formula  system  theory  remark  ¹⁷O quadrupolar coupling constant C_Q [MHz]
amorphous InGaZnO4 quenched at 270 K/ps  O atom (bonded to 2 In and 2 Zn; 2.95 Å from the defect) at an O vacancy (charge 0; the missing O was bonded to 2 In and 1 Ga; nearest metals Ga at 1.1 Å, In at 2.0 Å, In at 3.0 Å, Zn at 3.2 Å and In at 3.6 Å)  LAK on r2SCAN geometries  such values missed their lab check; a learned potential made the glass; includes a lasting rearrangement of the glass  1.94